CaY₂Pd in #123 by DFT-PBEsol (remark: doubtful) => mean carrier speed at the Fermi energy 3.016 10⁵ m/s
HfZr5Ru4 in P4/mmm, (110) surface, 4.6 Å film by TASK => calculated bandgap energy 0.00 eV
Ca6PdSb2 in P-62m by DFT-PBEsol => bulk modulus B0 40 GPa
Mo2RhNi in Pmmm, (110) surface, 11.0 Å film by DFT-r2SCAN => mean nearest-neighbour (NN) spacing 2.579 Å, film thickness t from the outermost nuclear positions 8.791 Å, minimum atomic pair distance r_min 2.512 Å
ZrNiSi in #129 by WC => DOS within ~0.2 eV of EF 0.604 states/eV per atom
MoGa5 in C2/c, Sn substituting for Ga (10-fold site), 1 in 30 by DFT-r2SCAN => lattice parameter a 8.889 Å, lattice parameter b 5.131 Å, unit-cell parameter c 8.986 Å, average bond length at the dopant site (10 nearest neighbors) 2.889 Å, lattice volume change on a per-atom basis 1.999 %
CsThS₂F (100) surface in #11, 7.9 Å film by PET-MAD-S 1.6 (machine-learned potential) => surface energy per unit area 0.46 J m-2
Ca₄Se₃ (101̄1) surface in #166, 10.6 Å film by DFT-r2SCAN => E_vac − EF 3.80 eV
Ti₅Ga₂Sn in #69, Al_Sn defect, 1 in 4 by DFT-r2SCAN => ΔE_sub 0.50 eV
ordered Mg₁.₅Zn₁.₅La (112̄0) surface in #160, 10.0 Å film by DFT-r2SCAN => surface energy per unit area 0.94 J m-2
ordered In₀.₅Ga₀.₅S₀.₅Se₀.₅ in #156 by HSE06+D3 => electron band mass 0.19 m₀
TaTiCo5Ru in Pmm2 by DFT-PBEsol => ΔEf -0.19 eV/atom
Pd₃B in #182 by PET-OMAD-S (machine-learned potential) => isotropic shear modulus μ (Hill approximation) 52.54 GPa, E_Hill 144.6 GPa, stiffness matrix element C11 262.6 GPa, stiffness matrix element C12 169.6 GPa, stiffness matrix element C13 158.3 GPa, stiffness matrix element C33 249.1 GPa
Fe₃Co₂Pt (101̄0) surface in #164, 10.5 Å film by DFT-r2SCAN => surface energy per unit area 2.24 J m-2
SrNiH₆ in #166 by BEEF-vdW => hole effective mass mh* harmonically averaged over directions 0.549 m₀
CuAg₃Nb₄O₁₂ in #1 by DFT-PBEsol => ΔEf -1.90 eV/atom
Sr3Rh2Cu in R-3c, neutral Rh vacancy, 24-atom cell, from the pure elements by vdW-DF-cx (remark: doubtful: it includes the strain energy of another functional's geometry) => formation energy 0.64 eV
Co3Ni2Ag in P-6m2 by PET-OMat-S (machine-learned potential) => average volume per atom 12.0 Å^3/atom
TaC in #189 by DFT-r2SCAN => DOS within ~0.4 eV of EF 0.510 states/eV per atom
Na2LaSbTe2S2 in P2/m by r2SCAN+D3(BJ)-ATM => calculated bandgap energy 1.45 eV
CaBiSbO₄ in #8 by DFT-HSE06 (remark: doubtful: it includes the strain energy of another functional's geometry) => mixing energy relative to CaBi₂O₄ and CaSb₂O₄ in the C2/m structure 6.503 meV/atom
Y₂Mo₂Ge₂C in #12 by DFT-r2SCAN => DOS within ~0.2 eV of EF 0.256 states/eV per atom
Zr₃Co₂PdAl₃ in #157, neutral Al_Co defect, 27-atom cell, from the pure elements by DFT-r2SCAN => formation energy -0.07 eV
tetragonal WO₃ in #130, Rh_W defect, 12.5% Rh by ωB97X (remark: doubtful: the moment doesn't fit the electron count, so bands are partly filled on this k-mesh) => calculated width of the largest electronic gap close to EF 0.603 eV, calculated occupied-unoccupied gap 0.000 eV, cell spin magnetic moment 2.5 Bohr magnetons, largest local spin magnetic moment μ_spin 1.050 Bohr magnetons; vs experimental value: undoped WO3 (P21/c): band gap = 2.6 eV (bulk)